Simulation summary

Calculations on Nb on Hf's site next to a vacancy of O in monoclinic HfO2 (space group P21/c) (in its lowest form at each charge) with HSE (remark: not checked against measurements) yield a lowest principal elastic dipole moment at charge +1 and EF = Ev (positive sign: defect expands the lattice) of -8.1 eV, an intermediate principal value of the elastic dipole tensor (positive = expansive) for charge state +1, Fermi level at the VBM of -5.8 eV and a largest eigenvalue of the defect force-dipole tensor at charge +1, with the Fermi level at the valence band edge (positive when the defect expands the lattice) of -1.6 eV.